{"compound": "tetragonal BaCu2S2", "space_group": "I4_1/amd", "method": "r2SCAN", "volumetric mass density [g/cm³]": 4.36, "ΔE vs. competing phases [meV atom⁻¹]": 49, "crystal binding energy relative to isolated atoms [eV atom⁻¹]": 4.23}
{"compound": "CrVO4-III", "method": "r2SCAN", "shear modulus [GPa]": 64, "Young's modulus (Y) [GPa]": 160}
{"compound": "triclinic Zr6CuO", "space_group": "P-1", "method": "Meep, on r2SCAN", "contrast of the reticle's dense line/space pattern [%]": 93.0, "reticle-induced offset in best focus between two pitches [nm]": 12.0}
{"compound": "tetragonal Ag2ZnSiTe4", "space_group": "I-4", "system": "wavelength: 630, thickness: 500, diameter: 5, bias: 0, gap: HSE06, bands: semilocal, electron mobility: 700, hole mobility: 80", "method": "HSE06, with r2SCAN's spin-orbit correction", "remark": "with an input set by hand", "computed bandgap of the photodiode absorber [eV]": 1.39}
{"compound": "monoclinic Na3GeTe3(11-1) slab", "space_group": "P2_1/c", "method": "r2SCAN", "surface energy per unit area [J m-2]": 0.23}
{"compound": "orthorhombic Sr2ZnGeSi2", "space_group": "Pmm2", "method": "r2SCAN+rVV10", "shear modulus [GPa]": 45, "Young's modulus (Y) [GPa]": 108}
{"compound": "LiErS2", "space_group": "R-3m", "method": "HSE06", "remark": "4f levels left out", "computed band gap E_g [eV]": 2.92}
{"compound": "tetragonal MgAl2GeN4", "space_group": "I-42m", "method": "HSE06", "magnetic moment [μB per atom]": 0.00}